Calculated properties

Formula; Functional; Remark; Result
one HF molecule on free-standing monolayer h-BN with a divacancy; RPBE-D3(0) on r2SCAN+rVV10 geometries; "r2SCAN+rVV10 missed its lab check on the few such cases measured; bonds of the sheet break open; one such state, which may not be the lowest"; energy relative to the free gas (dissociated and chemisorbed) -4.45 eV
lone NH3 molecule on substrate-free graphene with a C6 ring vacancy whose 6 perimeter carbon sites are occupied by nitrogen; RPBE-D3(0) on r2SCAN+rVV10 geometries; "r2SCAN+rVV10 missed its lab check on the few such cases measured; one such state, which may not be the lowest"; energy relative to the free gas (dissociated and chemisorbed) 0.321 eV
one Ne atom on free-standing graphene with a ten-atom hole (two fused rings) whose 8 rim atoms each carry one H; rev-vdW-DF2 on r2SCAN+rVV10 geometries; "r2SCAN+rVV10 missed its lab check on the few such cases measured; partly strain, at r2SCAN+rVV10's lattice constant"; "potential energy at the permeation saddle point relative to infinite gas–sheet separation 0.049 eV; energy difference between the permeation transition state and the physisorbed state 0.092 eV"
one Ar atom on free-standing graphene with a divacancy whose 4 rim atoms are replaced by N; r2SCAN+rVV10; r2SCAN+rVV10 missed its lab check on the few such cases measured; "potential energy at the permeation saddle point relative to infinite gas–sheet separation 6.51 eV; physisorption binding energy Eb (negative for a bound state) -0.131 eV; energy difference between the permeation transition state and the physisorbed state 6.64 eV"
one Ne atom on free-standing monolayer h-BN with a divacancy; r2SCAN+rVV10; "r2SCAN+rVV10 missed its lab check on the few such cases measured; bonds of the sheet break open"; "potential energy at the permeation saddle point relative to infinite gas–sheet separation 2.73 eV; energy difference between the permeation transition state and the physisorbed state 2.78 eV; activation energy Ea from the in-pore minimum to the highest point of the crossing path 2.79 eV"
one molecule of HF on a pristine free-standing double layer of hexagonal SiO2; RPBE-D3(0) on r2SCAN+rVV10 geometries; "r2SCAN+rVV10 missed its lab check on the few such cases measured; partly strain, at r2SCAN+rVV10's lattice constant"; "potential energy at the permeation saddle point relative to infinite gas–sheet separation 0.192 eV; energy difference between the permeation transition state and the physisorbed state 0.365 eV; activation energy Ea from the in-pore minimum to the highest point of the crossing path 0.39 eV"